Calculated properties

Formula; Symmetry; System; Method; DOS within ~0.4 eV of EF [states/eV per atom]
TaNbW2S8; P-6m2, no. 187; point defect V_Ta^0, simulation box of 48 atoms; TM; 0.326